When gaseous Hf(SiH3)(NMe2)3⁻ (doublet, anion of: tris(dimethylamido)(silyl)hafnium) is calculated with ωB97X-D3(BJ) (remark: the ion is at best metastable), the min. Hirshfeld spin pop., single NMe2 ligand is 0.04 and the highest Hirshfeld fragment spin population among the dimethylamido ligands is 0.07.